| Compound | Space group | System | Method | Remark | Result |
|---|---|---|---|---|---|
| wurtzite gallium mononitride | P6_3mc, hexagonal | substitutional indium impurity at the gallium site complexed with a vacancy on the nitrogen sublattice, ground-state structure at each charge state q | HSE06 hybrid DFT | not checked against measurements | transition level above the valence band top at a hydrostatic volume change of +1.5% (+2/+1) 0.113 eV; transition level above the valence band top at +2% biaxial strain in the (001) plane (+2/+1) 0.173 eV; transition level above the valence band top at +1% strain under uniaxial stress along [100] in the most favourable orientation (+2/+1) 0.025 eV |
| adsorbed HCl splitting into Cl* and H* on the Al/Co-terminated CoAl (110) facet precovered with 7.7 Cl per nm² | - | simulation cell of 0.91 nm² in the surface plane | optB88-vdW//rev-vdW-DF2 | the same calculation in rev-vdW-DF2 missed its lab check on clean surfaces' barriers; any barrier to entering the layer is left out; the saddle is mainly another motion than the bond's breaking | energy of the transition state relative to the gas-phase reactant 0.04 eV |
| monoclinic ZrO2 | P21/c | Fe on Zr's site, charge -1, 5 unpaired electrons, no free-carrier scattering, 1e20 defects/cm³, axes a < b < c | PBEsol (partly with r²SCAN force constants) + T-matrix and Boltzmann transport | the same calculation in r2SCAN missed its lab check on dopants that give free carriers; the defect's scattering is probably a little low; leaves out scattering by the defect's spin or reorientation; the host's anharmonic force constants fit less well than usual | lattice thermal conductivity at 300 K (along a) 9.03 W/(m K); lattice thermal conductivity at 300 K (along b) 10.6 W/(m K); lattice thermal conductivity at 300 K (perpendicular to a and b) 8.16 W/(m K) |
| elementary step AlCl3* → AlCl2* + Cl* on IrAl(110) (Al/Ir termination, Ir precoverage 15.6 nm⁻²) | - | simulation cell of 1.02 nm² in the surface plane | RPBE//rev-vdW-DF2 | - | energy of the transition state relative to the gas-phase reactant -0.78 eV |